{"formula": "TaSi₇C₈", "sg": "No. 156", "xc": "PET-OMAD-S (machine-learned potential)", "energy of formation [eV/atom]": -0.17}
{"formula": "MnHfP", "sg": "No. 129", "xc": "PET-OMat-S (machine-learned potential)", "energy of formation [eV/atom]": -1.04}
{"formula": "TaAlO₄", "sg": "No. 109", "xc": "DFT-LDA", "remark": "doubtful: it includes the strain energy of another functional's geometry", "energy of formation [eV/atom]": -3.35}
{"formula": "CoP₃ skutterudite", "xc": "WC", "remark": "doubtful: it includes the strain energy of another functional's geometry", "energy of formation [eV/atom]": -0.61, "experiment": "formation enthalpy = -65 kcal/mol (298 K)"}
{"formula": "ScAlO₃", "sg": "No. 156", "xc": "DFT (PBE)", "energy of formation [eV/atom]": -3.12}
{"formula": "InGa₂SbAs₂", "sg": "No. 156", "xc": "vdW-DF-C09", "energy of formation [eV/atom]": -0.14}
{"formula": "MnZnCa₃O₆", "sg": "No. 167", "xc": "PBE+U", "energy of formation [eV/atom]": -2.69}
{"formula": "AlCdS₂Cl", "sg": "No. 10", "xc": "PET-MAD-S 1.6 (machine-learned potential)", "energy of formation [eV/atom]": -0.96}
{"formula": "ordered W₀.₅Mo₀.₅O₂", "sg": "No. 187", "xc": "DFT-LDA", "remark": "doubtful: it includes the strain energy of another functional's geometry", "energy of formation [eV/atom]": -2.28}
{"formula": "LuLaO₃", "sg": "No. 156", "xc": "DFT (PBEsol)", "remark": "doubtful: it includes the strain energy of another functional's geometry", "energy of formation [eV/atom]": -3.45}
{"formula": "GaLiSe₂", "sg": "No. 72", "xc": "BLYP", "remark": "doubtful: it includes the strain energy of another functional's geometry", "energy of formation [eV/atom]": -0.84}
{"formula": "TaSi₅C₆", "sg": "No. 156", "xc": "DFT (r2SCAN)", "remark": "doubtful: it includes the strain energy of another functional's geometry", "energy of formation [eV/atom]": -0.19}
{"formula": "ordered Sn₀.₂₅Ge₀.₁₂₅Si₀.₆₂₅", "sg": "No. 35", "xc": "DFT (PBE)", "energy of formation [eV/atom]": 0.14}
{"formula": "Zn₅PbS₃Se₃", "sg": "No. 156", "xc": "MACE-MPA-0 (machine-learned potential)", "energy of formation [eV/atom]": -0.67}
{"formula": "CoWGe", "sg": "No. 189", "xc": "BLYP", "remark": "doubtful: it includes the strain energy of another functional's geometry", "energy of formation [eV/atom]": 0.29}
{"formula": "PbZrO3", "sg": "Amm2", "xc": "AM05", "remark": "doubtful: it includes the strain energy of another functional's geometry", "energy of formation [eV/atom]": -2.53}